Within r²SCAN on r²SCAN+rVV10 geometries, a t-Hf$_{0.5}$Zr$_{0.5}$O$_2$ (112) slab in vacuum (P42/nmc, 8 cation layers) (indexed on a 3.6 × 3.6 × 5.2 Å cell, Hf and Zr in alternate planes, with 1 HCl taken up on each face per 37 Å² cell) (remark: not checked against measurements; it may have no barrier to the lower form; sensitive to the arrangement of H; only metastable) is found to have a magnitude of the vacuum potential step across the slab of 0.14 eV.